compound	space group	system	method	remark	result
the gas-phase reaction HfCpCl3 + SiCl(OSiH3)3 → HfCl4 + Si(OSiH3)3(cyclo[CHCHCHCHCH])	-	second reactant: a molecular model of a chloride; surface modeled: silica	transition-state theory with Eckart tunneling on PW6B95-D3(BJ)//ωB97X-D3(BJ)	not checked against measurements	log10(k∞/cm³ molecule⁻¹ s⁻¹) at 100 °C -44.0; log10(k∞/cm³ molecule⁻¹ s⁻¹) at 200 °C -38.6; log10(k∞/cm³ molecule⁻¹ s⁻¹) at 300 °C -35.0; log10(k∞/cm³ molecule⁻¹ s⁻¹) at 400 °C -32.4
In-Ga-Zn oxide (amorphous, 10:1:1 metal atomic ratio)	-	Ga atom (bonded to 4 O at 1.82 to 1.89 Å), defect-free, quenched sample 1	LAK on r2SCAN geometries	such values missed their lab check; a learned potential made the glass	⁷¹Ga QCC (C_Q) -20.6 MHz
HfCl4 on β-Si3N4(0001) with 6.0 H atoms bonded to surface Si and 6.0 NH groups per nm²	-	coverage 0.67 per nm², intact	HSE06-D3//r2SCAN+rVV10	not checked against measurements	ΔE_ads (negative means binding) -0.89 eV
product complex of the gas-phase reaction RuCp2 + SiH(NH2)3 → RuHCp + Si(NH2)3(cyclo[CHCHCHCHCH])	-	singlet; second reactant: a molecular model of a hydride on nitride; surface modeled: silicon nitride	ωB97M-V//ωB97X-D3(BJ)	not checked against measurements	ΔH(298 K) relative to separated reactants 83.4 kJ mol⁻¹
the gas-phase insertion TiCpCl3 + SiH2 → Ti(SiH2Cl)CpCl2	-	-	ωB97M-V//ωB97X-D3(BJ)	this method missed its lab check on transition metals' reaction enthalpies	ΔH of reaction at 298 K -193.0 kJ mol⁻¹; ΔG_rxn (100 °C, 1 bar) -129.2 kJ mol⁻¹; ΔG_rxn (200 °C, 1 bar) -111.3 kJ mol⁻¹; ΔG_rxn (300 °C, 1 bar) -93.3 kJ mol⁻¹; ΔG_rxn (400 °C, 1 bar) -75.3 kJ mol⁻¹
gallium mononitride (GaN)	-	N_Ga, charge +1, spin 1/2, about C3v symmetry, nucleus: Ga with 4 N at 1.93 to 1.94 Å, 4.9 Å from the atom with the most spin	r2SCAN on HSE06 geometries	rough, as it's sensitive to the k-mesh; the isotropic part lacks core polarization; in a test radical the isotropic part was over 25% off the all-electron value	isotropic hyperfine parameter a(⁶⁹Ga) 9.08 MHz; ⁶⁹Ga anisotropic hyperfine parameter b (A∥ = a + 2b) 0.76 MHz
amorphous In-Ga oxide (In:Ga = 1:1)	-	Ga atom (bonded to 4 O; 2.55 Å from the defect) at an O vacancy (charge +2; the missing O was bonded to 1 In and 3 Ga; nearest metals In at 2.0 Å, Ga at 2.3 Å, Ga at 2.5 Å, Ga at 2.6 Å and Ga at 2.9 Å)	HSE06 on r2SCAN geometries	such values missed their lab check; a learned potential made the glass; the sign means little, as η is near 1	⁷¹Ga QCC (C_Q) -8.2 MHz
Se interstitial inside the layer of free-standing monolayer 2H-WSe2	-	-	rev-vdW-DF2	the same atoms are lower as another defect; such values missed their lab check	(2+/+) charge transition level above the VBM -0.38 eV; (2+/+) charge transition level below the CBM 1.98 eV; position of the +2/+1 defect transition level relative to E_vac -5.69 eV; (+/0) charge transition level above the VBM 0.47 eV; (+/0) charge transition level below the CBM 1.13 eV; position of the +1/0 defect transition level relative to E_vac -4.84 eV
Ti-doped polar orthorhombic Hf0.5Zr0.5O2 (Pca2₁) with Ti on 6.25% of cation sites	-	(111) film at 0% biaxial strain, one quasi-random Hf15Zr15Ti2O64 cell, uniform polarization reversal with the polar and spacer layers swapping roles	DFT (LDA)	not checked against measurements	ΔE between final and initial polarization states, E_final − E_initial, with dopants kept on their original sites -0.1 meV per formula unit; ferroelectric polarization Ps along c, half of the total reversal 2P_s 57.3 μC/cm²
gaseous Ga(NH2NH)F2	-	-	ωB97X-D3(BJ)	-	electric dipole moment 2.05 D
charge-compensated Y/Ce co-doped polar orthorhombic ZrO2 (Pca2_1) with Y on 6.25% and Ce on 3.12% of cation sites and vacancies on 1.56% of O sites	-	stress-free, one quasi-random Zr29Y2CeO63 cell, single domain, axis 1 the long one and 3 along the polarization as counted from fluorite	hybrid DFT (HSE06)	not checked against measurements	piezo coefficient d33 -1.3 pm/V; piezo coefficient d31 -3.0 pm/V; piezo coefficient d32 -2.7 pm/V; piezo coefficient d15 -2.8 pm/V; piezo coefficient d24 8.3 pm/V; film piezoelectric modulus d33,f under substrate clamping, along c -3.02 pm/V
cobalt disilicide (CoSi2)	Fm-3m, #225	substrate-free layer, 1.77 nm thick, parallel to the (100) plane, 13 atomic layers, both faces Si-terminated, 300 K, current along [011]	DFT (r2SCAN)	not checked against measurements	conductance per unit width in the ballistic limit 19.4 G₀/nm; G_ballistic/A 0.850 ×10¹⁵ S/m²; ballistic conductance per unit area relative to bulk 1.06; CRTA conductivity divided by the bulk value at identical τ 0.944
BePd2	I4/mmm, #139	-	DFT (r2SCAN)	not checked against measurements	(ħω_p,a)² 54.6 eV²; (ħω_p,c)² 43.7 eV²
pristine Mo(110)	-	reaction C2H5S* → C2H5* + S* at a full inhibitor layer of ethanethiol (bound by EtSH → C2H5S* + ½ H2; 5.9 per nm²), 1.54 nm² cell	RPBE//r2SCAN+rVV10	r2SCAN+rVV10 missed its lab check on layers' densities and losses	activation barrier 1.06 eV
Nb3AsTe3	P6_3/m, #176	r2SCAN structure	r2SCAN + spin-orbit coupling + Boltzmann transport with a constant mean free path	not checked against measurements	transverse orbital magnetoresistance ratio averaged over three axes for field times mean free path of 100 T nm 3.1 %; transverse orbital magnetoresistance ratio averaged over three axes for field times mean free path of 1000 T nm 91 %; three-axis-averaged longitudinal orbital magnetoresistance at Bλ = 100 T·nm 1.5 %; three-axis-averaged longitudinal orbital magnetoresistance at Bλ = 1000 T·nm 36 %
pristine Ru(0001)	-	reaction CH3S* → CH3* + S* at a full inhibitor layer of methanethiol (bound by MeSH → CH3S* + ½ H2; 6.3 per nm²), 1.57 nm² cell	transition-state theory on r2SCAN+rVV10	this method missed its lab check on layers' densities and losses; the product can fall back, so it assumes a further step that takes 1 s; the products may lie far above their lowest places	log10 of the site-normalized net reaction rate in s⁻¹ at 150 °C, with competing channels neglected 1.1; log10 of the site-normalized net reaction rate in s⁻¹ at 250 °C, with competing channels neglected 0.9; log10 of the site-normalized net reaction rate in s⁻¹ at 350 °C, with competing channels neglected 0.7; log10 of the site-normalized net reaction rate in s⁻¹ at 450 °C, with competing channels neglected 0.6